First-principles data

1. ThCd2 (P6/mmm), (11-20) surface, 10.0 Å film: DFT-r2SCAN average nearest-neighbor distance ⟨dNN⟩ 3.070 Å, geometric slab thickness excluding atomic radii 7.960 Å, shortest interatomic distance 2.853 Å
2. Ni4Au3 (I4/mmm, #139), (101)-oriented surface, 8.2 Å film: DFT-r2SCAN average nearest-neighbor distance ⟨dNN⟩ 2.457 Å, geometric slab thickness excluding atomic radii 7.222 Å, shortest interatomic distance 2.326 Å